Calculated properties

crystal, case, theory, remark, result
monoclinic (P21/c) ZrO2 with N on 1.56% of the anion sites and F on 1.56% of the anion sites, "Zr32O62NF supercell, zero stress", DFT (LDA), -, "average clamped static dielectric constant 19.3; lowest principal clamped static permittivity ε^S 16.0; median principal value of the static relative permittivity tensor, constant strain 20.2; maximum principal static dielectric constant, strain-clamped 21.8"
"monoclinic HfO2, space group P21/c, doped with yttrium (6.25% of cation sites) and containing 1.56% compensating oxygen vacancies", "coherent with the (111) plane of the polar phase at +2% biaxial strain, in its own most stable orientation, one SQS supercell (Hf30Y2O63)", DFT-r2SCAN, not checked against measurements, "average clamped static dielectric constant 18.5; static κ normal to the film at fixed strain, with the long axis about 55° and the 2-fold axis about 55° off the film normal and the normal in the obtuse angle 19.1; mean high-frequency relative permittivity 4.62; lowest principal clamped static permittivity ε^S 15.6; median principal value of the static relative permittivity tensor, constant strain 19.4; maximum principal static dielectric constant, strain-clamped 20.6"